Calculated properties

According to r2SCAN+rVV10, a WSi2 (001)/Bi2MgO6 (100) stack (remark: this method failed a lab check: work of separation) has an interfacial work of separation of 4.18 J/m^2. At the r2SCAN+rVV10 level, I-42d CuAlSe2(101) on C2/m Ga2O3(100) shows an interfacial work of separation of 0.555 J/m^2, a shortest interfacial contact distance of 1.82 Å and an interfacial dipole shift of 1.29 eV. According to r2SCAN+rVV10, a GdAlO3 (001)/AlInAs2 (100) [zincblende (110)] stack, lattice match 2 has an interfacial work of separation of 1.28 J/m^2, a shortest interfacial contact distance of 1.76 Å and an interfacial dipole shift of -0.706 eV. At the r2SCAN+rVV10 level, Fm-3m Ag(111) on Fm-3m Au(111), fit 2 shows an interfacial work of separation of 2.29 J/m^2, a shortest interfacial contact distance of 2.70 Å and a contact potential V_c of -0.778 eV. According to r2SCAN+rVV10, a KN3 (001)/BaSnO3 (110) stack, lattice match 2 has an interfacial work of separation of 0.868 J/m^2, a shortest interfacial contact distance of 2.33 Å and an interfacial dipole shift of 1.25 eV. At the r2SCAN+rVV10 level, a MgSe (100)/Ba3GeO (010) stack shows an interfacial work of separation of 0.703 J/m^2, a shortest interfacial contact distance of 1.93 Å and an interfacial dipole shift of 1.31 eV. At the r2SCAN+rVV10 level, a BAs (110)/MgB7 (010) stack shows an interfacial work of separation of 2.20 J/m^2, a shortest interfacial contact distance of 1.91 Å and an interfacial dipole shift of 1.01 eV. At the r2SCAN+rVV10 level, an As2Se3 (010)/GaSb (110) stack shows an interfacial work of separation of 0.358 J/m^2, a shortest interfacial contact distance of 2.59 Å and an interfacial dipole shift of -0.00215 eV. According to r2SCAN+rVV10, the LiCl (110) (rock salt structure)–Cr (110) interface (remark: this method failed a lab check: a work of adhesion's change between two substrates) has an interfacial work of separation of 0.820 J/m^2, a work of adhesion (lesser of the work of separation and twice the metal surface energy) of 0.818 J/m^2 and a θ_c of 138 degrees. At the r2SCAN+rVV10 level, a Th3N4 (0001)/CuInS2 (101) stack shows an interfacial work of separation of 0.894 J/m^2, a shortest interfacial contact distance of 2.15 Å and an interfacial dipole shift of -1.15 eV. According to r2SCAN+rVV10, a TiB2 (10-11)/AuSn (0001) stack, lattice match 4 has an interfacial work of separation of 1.88 J/m^2, a shortest interfacial contact distance of 2.15 Å and a contact potential V_c of 0.501 eV. At the r2SCAN+rVV10 level, Pnna BiTaO4(010) on P21/m HfS3(001) shows an interfacial work of separation of 0.302 J/m^2, a shortest interfacial contact distance of 3.35 Å and an interfacial dipole shift of -0.219 eV. At the r2SCAN+rVV10 level, a MgO (100)/Ca3SnO (100) stack shows an interfacial work of separation of 0.617 J/m^2, a shortest interfacial contact distance of 1.97 Å and an interfacial dipole shift of -0.237 eV. According to r2SCAN+rVV10, a PbS (100)/Ca4Al6O13 (100) stack has an interfacial work of separation of 0.758 J/m^2, a shortest interfacial contact distance of 2.27 Å and an interfacial dipole shift of 1.07 eV. At the r2SCAN+rVV10 level, Fm-3m Au(111) on F-43m AlP(110), fit 3 (remark: this method failed a lab check: work of separation) shows an interfacial work of separation of 1.47 J/m^2. At the r2SCAN+rVV10 level, a CaHCl (001)/BiOI (001) stack, lattice match 2 shows an interfacial work of separation of 0.173 J/m^2, a shortest interfacial contact distance of 3.54 Å and an interfacial dipole shift of 0.0871 eV. At the r2SCAN+rVV10 level, an IrO2 (110)/Cu2ZnSiS4 (110) stack (remark: this method failed a lab check: work of separation) shows an interfacial work of separation of 1.13 J/m^2. At the r2SCAN+rVV10 level, a V (110)/ZrTe2 (0001) stack shows an interfacial work of separation of 1.74 J/m^2, a shortest interfacial contact distance of 2.64 Å and a contact potential V_c of -0.103 eV. According to r2SCAN+rVV10, P42/mnm MgF2(100) on P41212 TeO2(101) has an interfacial work of separation of 0.434 J/m^2, a shortest interfacial contact distance of 2.09 Å and an interfacial dipole shift of 0.855 eV. According to r2SCAN+rVV10, an Ag3Sn (001)/cubic TaN (100) stack has an interfacial work of separation of 1.42 J/m^2, a shortest interfacial contact distance of 2.88 Å and a contact potential V_c of 1.41 eV. At the r2SCAN+rVV10 level, Im-3m Li(110) on I4/mcm W5Si3(101), fit 3 shows an interfacial work of separation of 2.22 J/m^2, a shortest interfacial contact distance of 2.44 Å and a contact potential V_c of -1.51 eV. At the r2SCAN+rVV10 level, a Cu (100)/Ca4Sb2O (001) stack (remark: this method failed a lab check: work of separation) shows an interfacial work of separation of 1.30 J/m^2. At the r2SCAN+rVV10 level, a HfH2 (101)/HfSiO4 (100) stack (remark: this method failed a lab check: work of separation) shows an interfacial work of separation of 1.39 J/m^2. According to r2SCAN+rVV10, a RbTbS2 (10-14)/InP (110) stack has an interfacial work of separation of 0.627 J/m^2, a shortest interfacial contact distance of 2.63 Å and an interfacial dipole shift of -1.35 eV.